CsCu2Br3 (space group Cmcm), +1% uniaxial strain along [010] by GLLB-SC → effective mass of electrons 0.41 m0